First-principles data

With ωB97M-V/SMD//B3LYP-D4, we obtain for NH2O⁻-mediated Ge–Si bond scission in the SiGe model cluster GeH(SiH3)2-SiH3 in water (direct mechanism with no adduct intermediate, 3 additional explicit waters, etchant concentration 1 mol/L) (remark: this method missed its lab check; no saddle was found, so a constrained structure stands in for it) an electronic energy of the first transition state relative to the separated reactants (Ge-O forms and Ge-Si breaks) of 57.0 kJ/mol.